crystal  space group  case  functional  remark  result
LiInO2  I41/amd  -1.2% biaxial strain in the (001) plane  PBE+D3  -  minimum optical phonon frequency ω_min at the Γ point (imaginary modes negative) 76.05 1/cm
FePtCo6  P4/mmm  -  EAM (force field)  without LO-TO splitting  highest Γ-point phonon frequency 303 1/cm